DFT results

1. rhombohedral ordered AlP0.5As0.5 [R-3m, #166], point defect Sb_As, dopant: Sb, 25%: hybrid DFT (HSE06) density of electronic states g(E) within roughly 0.4 eV on either side of the Fermi level 0.210 states/eV per atom
2. (100)-oriented orthorhombic BaS3 surface [Aea2, #41], thickness t = 13.7 Å: DFT (LDA) valence band maximum below the vacuum level 4.47 eV
3. half-Heusler YPdBi [F-43m], neutral Bi vacancy, 24-atom cell, from the pure elements: DFT-PBEsol formation energy E_f 3.77 eV
4. tetragonal Sr2SnO4 [P4_2/ncm, #138], point defect Bi_Sn, 1/4 substitution: hybrid DFT (HSE06) ΔE_sub 3.46 eV
5. rhombohedral HfV2MoO6 [R3, #146]: DFT-PBEsol calculated E_LUMO − E_HOMO 0.000 eV
6. rhombohedral YTl2InBr6 [R3, #146], point defect Hg_In, 1/4 substitution: DFT (r2SCAN) cell length a 8.124 Å, c-axis length 19.86 Å, avg. dopant–NN distance (6 neighbors) 3.132 Å, change in cell volume per atom -1.865 %
7. orthorhombic CrPd5Au6 [Immm, #71]: DFT (r2SCAN) (remark: not the ground state) formation energy per atom -0.13 eV/atom
8. NbPt3, (100) slab, thickness of about 9 Å, with substitution of the outermost Pt by Ni: HSE03 electron work function 4.35 eV